Computed values

| crystal | symmetry | functional | result |
|---|---|---|---|
| KAg$_3$HgS$_3$ | P$\bar{6}$c2 | HSE | theoretical minimum vertical gap between the valence and conduction bands 1.50 eV |
| TiMnH$_4$ | P4/mmm | r²SCAN | mass per unit volume 4.30 g/cc; E$_{compound}$ − E$_{competing}$ phases 6 meV per atom; cohesive energy E$_c$ 3.16 eV per atom; density of states at the Fermi energy 0.23 per eV per atom |